compound & case & method & remark & outward shift of the Al atom [Å] \\
\hline
fluorinated α-Al$_{2}$O$_{3}$ (0001) surface with an F coverage of 10.2 nm⁻² & top Al atom (originally bonded to 3 F and 3 O) carrying 1 TMEDA (TMEDA = tetramethylethylenediamine), in a rebuilt form of the surface, 1.37 nm² cell & r2SCAN+rVV10 & the surface has many rebuilt forms, and lower ones may exist & 0.11 \\